[ωB97X-D3(BJ)] transition state of the gas-phase silylation Ta((CH3)3CN)(N(CH3)2)3 + SiH2Cl2 → Ta((CH3)3CN)(N(CH3)2)2(SiHCl2) + HN(CH3)2, S = 0 pathway: incipient H–N bond distance = 1.25 Å, BO_Mayer(H–N) of the forming bond = 0.39